{"compound": "Na2Ge(OH)6 (sodium hexahydroxogermanate)", "space_group": "R-3", "method": "r2SCAN+rVV10", "formation energy [eV/atom]": -1.46}
{"compound": "CdHgAgTe3", "space_group": "P-1", "method": "r2SCAN+rVV10", "formation energy [eV/atom]": -0.20}
{"compound": "Lu3YN4", "space_group": "P63/mmc", "method": "DFT (r2SCAN)", "formation energy [eV/atom]": -1.92}
{"compound": "CsPd4Se2Cl4", "space_group": "P-42m", "method": "DFT (r2SCAN)", "formation energy [eV/atom]": -0.84}
{"compound": "Th2MgZnAs2N2", "space_group": "P-4m2", "method": "r2SCANh", "formation energy [eV/atom]": -1.46}
{"compound": "Y3ReC6", "space_group": "P63/m", "method": "DFT (r2SCAN)", "formation energy [eV/atom]": -0.21}
{"compound": "Ag2VO4H", "space_group": "P21", "method": "optB88-vdW", "formation energy [eV/atom]": -1.37}
{"compound": "Zr4ON", "space_group": "I41md", "method": "DFT (r2SCAN)", "formation energy [eV/atom]": -1.67}
{"compound": "Tl2MoO4 (thallium(I) molybdate)", "space_group": "C2", "method": "r2SCAN+rVV10", "formation energy [eV/atom]": -1.68}
{"compound": "Ga3ZnHgAs3Se2", "space_group": "P1", "method": "r2SCAN+rVV10", "formation energy [eV/atom]": -0.46}
{"compound": "V2NiPbO8", "space_group": "C2/m", "method": "r2SCAN+U", "formation energy [eV/atom]": -1.85}
{"compound": "H4Si3O4", "space_group": "P21/c", "method": "r2SCAN+D4", "formation energy [eV/atom]": -1.63}
{"compound": "SnBa8O6", "space_group": "Cmcm", "method": "DFT (r2SCAN)", "formation energy [eV/atom]": -2.35}
{"compound": "PaLaC2", "space_group": "R-3m", "method": "r2SCAN+rVV10", "formation energy [eV/atom]": -0.36}
{"compound": "Al2Ga2TcRe3Si4", "space_group": "P4mm", "method": "DFT (r2SCAN)", "formation energy [eV/atom]": -0.48}
{"compound": "Sc6V24C25", "space_group": "P1", "method": "DFT (r2SCAN)", "formation energy [eV/atom]": -0.65}
{"compound": "Sn8AgSrBa6O24", "space_group": "Amm2", "method": "r2SCANh", "formation energy [eV/atom]": -2.26}
{"compound": "YB3O6", "space_group": "Ibam", "method": "hybrid DFT (HSE06)", "formation energy [eV/atom]": -2.87}
{"compound": "A15 AlMo3", "space_group": "Pm-3n", "method": "DFT (PBEsol)", "formation energy [eV/atom]": -0.24}
{"compound": "Al3OsTa2", "space_group": "P63/mmc", "method": "DFT (r2SCAN)", "formation energy [eV/atom]": -0.47}
{"compound": "Bi3Ag25O18", "space_group": "P-3", "method": "DFT (r2SCAN)", "formation energy [eV/atom]": -0.35}
{"compound": "Mo4V2N7", "space_group": "P63mc", "method": "DFT (r2SCAN)", "formation energy [eV/atom]": -0.73}
{"compound": "monoclinic VTe2", "space_group": "C2/m", "method": "r2SCAN+rVV10", "formation energy [eV/atom]": -0.45}
{"compound": "ScTe (scandium monotelluride)", "space_group": "P-3m1", "method": "r2SCAN+rVV10", "formation energy [eV/atom]": -1.32}
{"compound": "BiScO3 (bismuth scandate)", "space_group": "R-3", "method": "DFT (r2SCAN)", "formation energy [eV/atom]": -2.50}
{"compound": "OsMoC", "space_group": "P63mc", "method": "DFT (r2SCAN)", "formation energy [eV/atom]": 0.09}
{"compound": "Mn4Ca33GeO38", "space_group": "R3", "method": "r2SCANh", "formation energy [eV/atom]": -3.01}
{"compound": "Pt2Si3", "space_group": "P21/c", "method": "DFT (r2SCAN)", "formation energy [eV/atom]": -0.55}
{"compound": "Na2W2O7 (sodium ditungstate)", "space_group": "Cmce", "lab value": "formation enthalpy = -574.8 kcal/mol (298 K)", "method": "DFT (r2SCAN)", "formation energy [eV/atom]": -2.35}
{"compound": "spinel CdCr2O4", "space_group": "Fd-3m", "method": "DFT (r2SCAN)", "formation energy [eV/atom]": -2.13}
{"compound": "NbIrBa2O6", "space_group": "P63mc", "method": "hybrid DFT (HSE06)", "formation energy [eV/atom]": -2.45}
{"compound": "VTlO2F2", "space_group": "Cmcm", "method": "r2SCAN+rVV10", "formation energy [eV/atom]": -2.42}